Computed values

Crystal	Symmetry	Case	Method	Remark	Result
La3ScZn4	P4/mmm	(110) surface, 12.3 Å film	DFT-r2SCAN	-	work function 3.1 eV
Cr₂MoN₄V	P-6m2, #187	aluminum substituting for chromium (Al_Cr), 12.5% Al doping	DFT-r2SCAN	doubtful: the cells may be in different spin or electronic states, so their differences needn't come from the stated change	density of states within about 0.4 eV of the Fermi level 0.375 states/eV per atom; net spin moment of the cell 14.04 μB
Ni4CuIn	F-43m	neutral Ni vacancy, 24-atom cell	DFT-PBEsol	-	density of states within about 0.4 eV of the Fermi level 1.016 states/eV per atom; spin polarisation near the Fermi level -9.08 %; net spin moment of the cell 2.041 μB; largest spin moment on one atom 0.202 μB
YRhPt	Imma	neutral Y vacancy, 36-atom cell	DFT-r2SCAN	-	density of states within about 0.4 eV of the Fermi level 0.693 states/eV per atom